DFT results

compound; symmetry; system; functional; remark; result
breakdown of Al(CH3)3Cl already adsorbed on ruthenium (0001) into Al(CH3)2Cl* and CH3*; -; -; harmonic transition-state theory on optB88-vdW//rev-vdW-DF2; the same calculation in rev-vdW-DF2 missed its lab check on barriers; log10 of the backward rate constant in s⁻¹ (300 °C, per site at unit coverages) 12.1
Si(111) with every top Si atom bearing a single H; -; "etch step (*Si)SiBr3 + Br(g) → *Si• + SiBr4(g) (Br• breaking the last Si-Si back bond; once the site has reacted with 2 HBr), 1.15 nm² slab cell"; RPBE//r²SCAN+rVV10; "r2SCAN+rVV10 missed its lab check on barriers; its electronic state is in doubt; semilocal DFT tends to lower or remove radicals' barriers; the path was followed in a higher electronic state"; reverse barrier (from the adsorbed products) 3.11 eV
interstitial H near the interface of HfSiO4 on Si(001); -; 0.1 Å into the Si from interface 1, the upper (001) face of Si against HfSiO4, bonded to 1 O at charge +1, bonded to 1 Si at charge -1, Fermi level at the VBM of Si, against H2 molecules; DFT-HSE06; "one site in one model; its rebonding leaves an atom further out short of a bond; not checked against measurements"; formation energy (charge 0) 1.37 eV
decomposition of SiH3CH3* to CH3* + SiH3* on C54-structured TiSi2(111) with Si termination and a precoverage of 3.7 N(CH3)2/nm²; -; slab cell with a surface area of 1.36 nm²; rev-vdW-DF2; not checked against measurements; reaction energy (each species adsorbed separately) 0.41 eV
amorphous In-Ga-Zn oxide (In:Ga:Zn = 3:1:1); -; "O atom (bonded to 2 In and 1 Zn; 2.91 Å from the defect) at an O vacancy (charge 0; the missing O was bonded to 3 In; nearest metals In at 1.7 Å, In at 1.9 Å, In at 2.0 Å, In at 3.6 Å and Zn at 3.7 Å)"; DFT-r2SCAN; "such values missed their lab check; a learned potential made the glass"; "quadrupole coupling C_Q of ¹⁷O -4.99 MHz; field-gradient asymmetry η 0.89"
cleavage of the Ti–O bond of the titanium silicate cluster model Ti(OSiH3)2(OH)-OSiH3 by OH⁻ in water; -; with 3 extra water molecules treated explicitly, 1 mol L⁻¹ etchant, via hydrolysis; ωB97M-V/SMD//B3LYP-D4; "this method missed its lab check; includes the metal's uptake of water; the metal may hold too few waters; forms with a further bridge, which can be much lower, were left out"; "electronic energy of the reactant complex relative to the separated reactants -126.9 kJ/mol; electronic energy of the transition state relative to the separated reactants (Ti-O breaks) -94.7 kJ/mol; electronic energy of the product complex relative to the separated reactants -104.0 kJ/mol"
amorphous SiOₓ with x = 1.5 (modelled as Si44O66); -; reaction Si-Si + HCl → Si-Cl + H-Si of one molecule with one Si-Si bond, at one 2.31 Å bond picked as typical, with the attacked Si bonded to 1 O and 3 Si, and the leaving Si to 3 O and 1 Si at angles of 105°, 111° and 116° to the bond; r²SCAN+rVV10; "the glass is a bond-switching model; other bonds change too"; zero-point correction to the transition-state energy (relative to the free gas and the empty glass) 0.00 eV
amorphous InGaZnO4; -; "In atom (neighbours O at 2.08, 2.12, 2.14 and 2.20 Å; nearest metal Ga at 3.01 Å; 5.13 Å from the defect) with the most spin in its sphere at an O vacancy holding one H (charge 0; as H on metal; the missing O was bonded to 2 Ga and 2 Zn; nearest metals Zn at 1.7 Å, Zn at 2.0 Å, Ga at 2.2 Å, Ga at 2.4 Å and Zn at 3.4 Å)"; HSE06 on r²SCAN geometries; "not checked against measurements; a learned potential made the glass; this method's Ga and In couplings were 30 to 70% too small in two measured radicals; the isotropic part lacks core polarization; this form is never the stable one in HSE06"; "isotropic ¹¹⁵In hyperfine coupling 1437 MHz; principal ¹¹⁵In hyperfine value (smallest in size) 1353 MHz; principal ¹¹⁵In hyperfine value (middle in size) 1357 MHz; principal ¹¹⁵In hyperfine value (largest in size) 1601 MHz"
α-cristobalite SiO2(101) with a single-silanol surface concentration of 4.9 × 10¹⁴ cm⁻²; -; reaction O-H* + GeF4 → O-GeF3* + HF (first ligand exchange), A_cell = 1.63 nm²; HSE06-D3(BJ)//r²SCAN+rVV10 with a ωB97M-V cluster correction; not checked against measurements; "adsorption energy before reaction (negative if bound) -0.59 eV; reaction energy (from the separated reactants to the separated products) -0.21 eV"
amorphous ZrF4; -; reaction Zr(C2H5)* + F* + C2H6(g) → Zr(C2H5)2* + HF(g) at a top Zr atom (originally bonded to 6 F), 1.39 nm² slab cell; rev-vdW-DF2//r²SCAN+rVV10; "not checked against measurements; one site of one small amorphous model"; reaction energy of the ligand's uptake 2.54 eV
P_Si–H complex near the Si(001)/Si4O5N2 interface; -; d_int = 3.5 Å (in Si, from interface #1); HISS; "one site in one model; not checked against measurements"; binding energy (positive if bound) relative to a free H atom (charge +1 before and after) 0.95 eV
unsupported 6-cation-layer HfO2 (001) slab cleaved from the tetragonal P42/nmc phase; -; indices for (a, b, c) = (3.6, 3.6, 5.2) Å, 2 H2O(ads) per 25 Å² on each side; PBEsol on r²SCAN+rVV10 geometries; "not checked against measurements; the film left that phase as it relaxed, and what it became depends on the search"; "excess energy per surface area (mean of both faces, relative to the crystal and free H2O at 0 K) -0.572 J/m²; energy relative to the bulk monoclinic (P21/c) phase and free H2O at 0 K -16.3 meV per cation"
interstitial H near the interface of amorphous HfO2 on amorphous In2O3; -; 2.1 Å into the amorphous HfO2 from interface 1, bonded to 1 O at charge +1, bonded to 2 Hf + 1 In at charge -1; DFT-r2SCAN; "one site in one model; one charge is only metastable; not converged with the cell's size; its depth differs with its charge; the same calculation in HSE06 missed its lab check"; transition level above valence band of amorphous In2O3 (+1/-1) 2.86 eV
magnesia; -; gallium-vacancy pair (Ga_{Mg}–Vac_{O}), charge 0, spin 1/2, about C4v symmetry, nucleus: O with 6 Mg at 2.10 to 2.12 Å, 3.5 Å from the atom with the most spin, mean of 4 alike; PBEsol on HSE06 geometries; -; "isotropic ¹⁷O hyperfine coupling a -4.53 MHz; axial ¹⁷O hyperfine coupling b (A∥ = a + 2b) -0.94 MHz; quadrupole coupling eQVzz/h of ¹⁷O -0.38 MHz; net spin on the atom (in its Voronoi cell) 0.007 electrons"
decomposition of adsorbed CHNH to adsorbed CH and adsorbed NH on Al/Ru-terminated RuAl(110); -; -; harmonic transition-state theory on rev-vdW-DF2; this method missed its lab check on barriers; "log10 of the forward rate constant in s⁻¹ (200 °C) 5.0; log10 of the forward rate constant in s⁻¹ (300 °C) 6.4; log10 of the forward rate constant in s⁻¹ (400 °C) 7.4; log10 of the backward rate constant in s⁻¹ (300 °C, per site at unit coverages) 0.6"
alpha-quartz germanium oxide; P3_121; phosphorus replacing germanium, total magnetic moment 1 μB for q = 0 and 0 μB for q = -1; DFT-HSE06; one charge is never the lowest (negative U); "mass-weighted displacement ΔQ between the charge states (0/-1) 3.70 amu^½ Å; largest displacement of an atom between the charge states (0/-1) 0.31 Å"
Ta occupying Ru sites at the coincidence-lattice interface of RuAl(110) against Ti-terminated TiN(111); -; solute replacing Ru, d = 3.3 Å from the interface plane, solute density 1/1.64 nm⁻², coincidence cell 13:21, twist 11.3°, ε(TiN) = 1.7%, -1.2%; DFT-r2SCAN; "not checked against measurements; an idealized interface, with no sites tried inside the TiN"; segregation energy from a substitutional site in bulk RuAl (negative if bound) 0.21 eV
hydrolysis of the W–O bond in the WO3 cluster model WO2(OH)-OWO2OH by H2O in aqueous solution; -; no additional explicit H2O molecules, 1 mol/L etchant, hydrolytic route; ωB97M-V/C-PCM//B3LYP-D4; "this method missed its lab check; the metal has fewer neighbors than in many solids, so may react far more easily than its film; the metal may hold too few waters; ωB97M-V's barriers on metals are below measured ones; forms with a further bridge, which can be much lower, were left out"; "Gibbs energy barrier at 25 °C (largest rise from the reactants or any minimum reached first) 54.6 kJ/mol; log10 of the Eyring rate per bond in s⁻¹ (25 °C, in pure water) 3.2"
(CH3)3CN dissociation step Mo((CH3)3CN)2(N(CH3)2)2* → Mo((CH3)3CN)(N(CH3)2)2* + (CH3)3CN* on Mo(321), CH3 precoverage 5.4 nm⁻²; -; slab cell with a surface area of 1.67 nm²; optB88-vdW//rev-vdW-DF2; "the same calculation in rev-vdW-DF2 missed its lab check on clean surfaces' barriers; the barrier may be far too high, as the path may not begin at the reactant's lowest pose; the layer rearranges into a higher form than its reference, and a lower one may exist; the search may have missed a lower arrangement of the layer; no saddle was found on the path; the clean surface's value is doubtful"; energy of the proposed path's top less that on the clean surface, both relative to the gas 3.29 eV
aqueous Si–N bond cleavage in Si(NHSiH3)(OH)2-NHSiH3 (Si3N4 cluster model) by H2O with the assistance of NH3; -; with 3 extra explicit water molecules and 1 M etchant, via an associative route; LC-ωPBE-D3(BJ)/SMD//B3LYP-D4; "this method missed its lab check; ωB97M-V's Si-N barriers are far below those from measured etch rates"; "Gibbs energy barrier at 25 °C (largest rise from the reactants or any minimum reached first) 64.9 kJ/mol; log10 of the Eyring rate per bond in s⁻¹ (25 °C, 1 mol/L of etchant) 1.4"
amorphous In-Zn-O with In:Zn = 1:5; -; "Zn atom (bonded to 4 O; 2.22 Å from the defect) at an O vacancy (charge +2; the missing O was bonded to 2 In and 2 Zn; nearest metals In at 2.2 Å, Zn at 2.2 Å, In at 2.4 Å, Zn at 2.5 Å and Zn at 3.2 Å)"; DFT-r2SCAN; "such values missed their lab check; a learned potential made the glass; the structure isn't a minimum in HSE06"; "quadrupole coupling C_Q of ⁶⁷Zn 32.3 MHz; field-gradient asymmetry η 0.09"
h-BN; P63/mmc; Al on B's site next to Si on B's site, at the measured lattice, charge +1, atom: N with 1 B at 1.41 Å, 1 Si at 1.63 Å and 1 Al at 1.77 Å, 1.6 Å from the defect; r²SCAN ΔSCF; such values missed their lab check; "core-level N 1s binding-energy shift (relative to the perfect crystal) -0.36 eV; initial-state part of the N 1s shift (relative to the perfect crystal) -0.30 eV; final-state (screening) part of the N 1s shift (relative to the perfect crystal) -0.06 eV"
A-type lanthanum(III) oxide; -; fluorine-vacancy pair (F_{O}–Vac_{O}), minimum-energy configuration at every charge state; DD-r²SCAN; "the spin is unsure; not checked against measurements"; "relaxation volume (charge -2, Fermi level at the valence band top) 8.9 Å³; relaxation volume (charge -2, Fermi level at the conduction band bottom) 7.9 Å³"
heavily Al-doped GaN (P6₃mc) at a doping level of 6.1×10²⁰ cm⁻³ (1.39% of Ga replaced); -; neutral dopants in a periodic supercell, undoped r2SCAN lattice parameters, without SOC; DFT-r2SCAN; not checked against measurements; "shift of the valence band edge on doping (aligned at the host's cores) -0.011 eV; spectral weight kept by the valence band edge 99 %; share of the valence band edge on Al 0.1 %; shift of the conduction band edge on doping (aligned at the host's cores) 0.013 eV; spectral weight kept by the conduction band edge 100 %; share of the conduction band edge on Al 0.2 %"
bilayer of ZrSSe (Se-Zr-S from the bottom) on ZrSSe (S-Zr-Se from the bottom) sliding from AbC AcB to AbC BaC stacking; -; stacking sequence read from the bottom up, capital letters denote anions; rev-vdW-DF2; "the same calculation in r2SCAN+rVV10 missed its lab check; sensitive to the choice of valence shells"; width of a shear domain wall (Frenkel-Kontorova model) 4.20 nm
vertical heterostructure of one SnSe2 monolayer on one polar α-In2Se3-type In2Te3 monolayer; -; 2×2 over √3×√3 cells with 30° rotation, polar layer strained, change upon polarization switching from away from SnSe2 to toward SnSe2; rev-vdW-DF2 with spin-orbit coupling; "not checked against measurements; rough, as the gap is nearly or fully closed"; change in the mean electrostatic potential at SnSe2's atoms relative to the polar layer's 0.423 V
V2AlC; P63/mmc; Sc on Al's site; RPBE on r²SCAN geometries; not checked against measurements; solution energy (against bulk Sc and bulk Al) 0.94 eV
polar orthorhombic HfO2 (space group 29) with cation-site Er at 6.25% and compensating O vacancies on 1.56% of the O sublattice; -; biaxially strained (0%) (001) film, single Hf30Er2O63 SQS, coherent polarization reversal by exchange of the polar and nonpolar spacer layers; r²SCAN+rVV10; not checked against measurements; "switching barrier 66.8 meV per formula unit; energy of the reversed state relative to the start, with the dopants left in place 15.7 meV per formula unit; spontaneous polarization (half the charge switched along c) 49.9 μC/cm²"
(0001) surface of β-Si3N4 covered with NH2 (6.0 nm⁻²) and NH (6.0 nm⁻²); -; reaction N-H* + Mg(EtCp)2 → N-Mg(EtCp)* + EtCpH (first ligand exchange), A_cell = 1.50 nm²; r²SCAN+rVV10; not checked against measurements; "reaction energy (from the separated reactants to the separated products) 0.04 eV; reaction energy (from the separated reactants to the separated products, at the best site found) -0.36 eV; reaction energy (from the separated reactants to the adsorbed products, before desorption) 0.07 eV"
F-terminated α-Al2O3(0001) (15.3 F/nm²); -; top Al atom (originally bonded to 3 O and 3 F) carrying 3 CH3COO (the surface has 3 F fewer), 1.37 nm² slab cell; r²SCAN+rVV10; -; "Bader charge of the Al atom 2.62 e; total Bader charge of the ligands -2.55 e; outward displacement of the Al atom 1.86 Å; length of the Al atom's shortest bond to the surface 1.74 Å; number of the Al atom's remaining bonds to the surface 2"
amorphous In-Ga-O with In:Ga = 1:5; -; "O atom (bonded to 3 Ga; 2.44 Å from the defect) at an O vacancy with one H 2.2 Å away (charge -1; as H on metal; the missing O was bonded to 3 Ga; the metals nearest to the vacant site are Ga at 1.5 Å, Ga at 1.6 Å, Ga at 2.2 Å, In at 3.2 Å and Ga at 3.4 Å)"; LAK on r²SCAN geometries; "such values missed their lab check; a learned potential made the glass; metals trap two of the electrons, and in HSE06 such forms are almost never as stable as charge +1"; quadrupole coupling C_Q of ¹⁷O 6.49 MHz
reaction Ti(CH3)Cl3* → Ti(CH2)Cl3* + H* on Al-terminated γ-TiAl(110) precovered with 8.8 Cl per nm²; -; slab cell with a surface area of 1.37 nm²; optB88-vdW//rev-vdW-DF2; "the same calculation in rev-vdW-DF2 missed its lab check on clean surfaces' barriers; the layer has a lower arrangement that the search missed; the surface itself rearranges; counts from the reactant's rearranged layer; the search may have missed a lower arrangement of the layer; may include a further rebuilding of the surface; the layer is metastable"; energy of the transition state relative to the gas-phase reactant 0.79 eV